Computed values

1. ThNI (#129): HSE06 calculated E$_{gap}$ 3.76 eV
2. TiRhAs (#62): HSE06 calculated E$_{gap}$ 0.00 eV
3. Sn$_4$TeS$_3$ (#31): HSE06 calculated E$_{gap}$ 0.78 eV
4. Sc$_4$MgPt$_5$ (#123): r2SCAN calculated E$_{gap}$ 0.00 eV
5. Ag2CuAsS4 (I-42m): HSE06 calculated E$_{gap}$ 1.29 eV
6. Mg$_7$TcBe$_8$Si$_{16}$P$_{32}$ (#1): HSE06 calculated E$_{gap}$ 0.70 eV
7. Be$_7$Cd$_8$SnGe$_{16}$P$_{32}$ (#5), no spin: r2SCANh calculated E$_{gap}$ 0.30 eV
8. Cu$_{12}$PdO$_4$(PO$_4$)$_3$ (#8): HSE06 calculated E$_{gap}$ 0.00 eV